| crystal | case | functional | remark | mean Ti ECoN | average length of the bonds formed by titanium [Å] | mean Bader charge q_B of titanium [e] | average change in bond vectors far from the dopants [Å] |
|---|---|---|---|---|---|---|---|
| substrate-free HfO2 film with a thickness of 6 cation layers, cut parallel to the (001) plane of the polar Pca21 crystal | Ti-doped in the outermost cation plane of the negative polar face, 1 Hf replaced per 1×2 cell of 52 Å², 2 H⁺ per cell added to that face and 2 OH⁻ to the positive face, polar axis c | r²SCAN+rVV10 | not checked against measurements | 4.5 | 1.894 | 2.27 | 0.00 |